{"formula": "(101) face of alpha-cristobalite SiO₂ carrying 4.9 hydroxyls per square nanometre as single silanols", "case": "surface O atom (bonded to Si, and to N of the adsorbate; 0.1 Å below the adsorbate-free surface's top heavy atom) beside reacted NH (turned into NH2 (with H from the slab, on O)), adsorbed at an areal density of 0.61/nm²", "xc": "PBEsol ΔSCF on r²SCAN+rVV10 geometries", "remark": "its lab check passed, but had no case like this; other products may be lower", "O 1s binding energy (referenced to the vacuum level of the adsorbate-free surface, calibrated to one measured line) [eV]": 538.86, "oxygen 1s core-electron binding energy shift (ΔCEBE) from the same level in the substrate [eV]": 0.92}
{"formula": "monoclinic HfO₂(-111) hydroxylated to 2.3 bridged and 2.3 terminal OH groups/nm²", "case": "O atom (bonded to Ru, and to Hf of the surface; one of 2 alike) of intact adsorbed RuO4, adsorbed at an areal density of 0.76/nm²", "xc": "HSE06 ΔSCF on r²SCAN+rVV10 geometries", "remark": "its lab check passed, but had no case like this; less sure, as electrons probably drifted into a level that the hole pulls down", "O 1s binding energy (referenced to the vacuum level of the adsorbate-free surface, calibrated to one measured line) [eV]": 535.74, "oxygen 1s core-electron binding energy shift (ΔCEBE) from the same level in the substrate [eV]": 0.55}